DFT results

Pd diffusion along the [1-210] symmetric tilt boundary with a (10-11) boundary plane in hcp Ru by RPBE (remark: the same calculation in r2SCAN missed its lab check) → Pd_Ru–V_Ru pair migration barrier along [1-210] 1.89 eV, Pd_Ru–V_Ru pair migration barrier along [10-1-2] 2.47 eV